LDA gives Ti6N in C2/m an electronic DOS in a window of about ±0.4 eV centered on the Fermi energy of 1.018 states/eV per atom.
PBEsol gives the neutral point defect Ge_Ti (11-fold site) in Ti5Ge2Sb in I4/mcm (calculated in a cell of 32 atoms) (remark: doubtful: it relaxed to a cell whose proportions differ from the given one's by over 8%) an electronic DOS in a window of about ±0.4 eV centered on the Fermi energy of 0.928 states/eV per atom.
r2SCAN gives the point defect Cu_Ni (site 2 of 2) in Ni3GeS2Se2 in C2 (1 of 12 replaced) an electronic DOS in a window of about ±0.4 eV centered on the Fermi energy of 0.753 states/eV per atom.
PET-OMat-S (machine-learned potential) gives Y2PdGa in P4/mmm a GH of 33.03 GPa, a VRH-averaged elastic modulus E of 86.31 GPa, a c11 of 117.1 GPa, a c12 of 56.76 GPa, a c13 of 56.83 GPa and a c33 of 97.25 GPa.
r2SCAN gives the point defect Te_Se (next to 3 Cu and 1 Ti) in Cu6TiGeSe8 in I-4m2 (1 of 16 replaced) an electronic DOS in a window of about ±0.4 eV centered on the Fermi energy of 0.535 states/eV per atom.
r²SCAN+rVV10+SOC gives a neutral Si vacancy (site 1 of 3) in Pt2Ni12Si7 in P-6 (42-atom cell, from the pure elements) (remark: doubtful: it includes the strain energy of another functional's geometry) an energy of formation of 3.1 eV.
HSE12 gives the point defect Hf_Np in neptunium dihydride in Fm-3m (1 of 16 replaced) (remark: not the ground state) an electronic DOS in a window of about ±0.4 eV centered on the Fermi energy of 0.138 states/eV per atom, a spin polarization near EF of -38.57 %, a cell spin magnetic moment of 60.95 μB and a maximum site-projected spin moment of 3.200 μB.
LDA gives the Al2Ge2O7(010) surface in P21/c (9.6-Å-thick slab) a conduction band minimum below the vacuum level of 5.1 eV.
MACE-MPA-0 (machine-learned potential) gives the silver aluminum oxide(110) surface in I-42d (10.5-Å-thick slab) a surface formation energy of 1.2 J m⁻².
r2SCAN predicts that Zn substituting for Si in SiN2 in Pa-3 (1 in 16) has a ΔE_sub of 5.6 eV.
HSE06 gives Al5NiPt3 in P3m1 (remark: doubtful: it includes the strain energy of another functional's geometry) a formation energy per atom of -0.8 eV atom⁻¹.
HSE06 gives V substituting for Ti in HfTiN2O in I4mm (1 in 5) (remark: doubtful: it includes the strain energy of another functional's geometry) a ΔE_sub of 1.7 eV.
MACE-MPA-0+D3(BJ) (machine-learned potential) predicts that CuScLu2O6 in P-1 has a formation energy per atom of -3.1 eV atom⁻¹.
PBEsol predicts that Ga3PtZr2 in P63/mmc has an electronic DOS in a window of about ±0.4 eV centered on the Fermi energy of 0.757 states/eV per atom.
r²SCAN+rVV10 predicts that the Ga4Mn2Y(101) surface in I4/mmm (8.0-Å-thick slab) has a magnetic moment per atom of 1.1 Bohr magnetons per atom.
HSE06 gives the point defect Bi_Te (site 2 of 7) in Mo2Ti2SeTe7 in P3m1 (1 of 21 replaced) (remark: doubtful: it includes the strain energy of another functional's geometry) a ΔE_sub of 1.7 eV.
HSE06 predicts that MoV in Pmmn has an electronic DOS in a window of about ±0.2 eV centered on the Fermi energy of 0.642 states/eV per atom.
HSE06 gives the neutral point defect Hf_Rh in AuRhHf4 in P4/mmm (supercell size: 24 atoms, reference: pure elements) (remark: doubtful: it includes the strain energy of another functional's geometry) an energy of formation of 4.6 eV.
MVS gives a (001) film of Mg2Pd4Sn3 (about 9 Å thick ({0001} on the underlying hexagonal axes), with Ga for the outermost Sn) a vacuum work function of 4.6 eV.
PBEsol predicts that the Cu2NiPd(11-20) surface in R-3m (6.5-Å-thick slab) has a magnetic moment per atom of 0.1 Bohr magnetons per atom.
HSE06 gives the MnCu4Te4(001) surface in I-42m (11.8-Å-thick slab) a vacuum work function of 4.8 eV.
PBEsol predicts that Au5Ag4In2 in Pbam has a B0 of 118 GPa.
HSE06 gives the point defect Cl_Br (site 2 of 2) in TaCs2SBr5 in I4mm (1 of 20 replaced) a theoretical maximum gap around the Fermi energy of 2.897 eV and a theoretical E_gap (HOMO-LUMO) of 2.897 eV.
MACE-MPA-0 (machine-learned potential) gives the neutral point defect V_O (site 2 of 3) in strontium monofluorophosphate in P21/c (supercell size: 24 atoms, reference: pure elements) an energy of formation of 4.6 eV.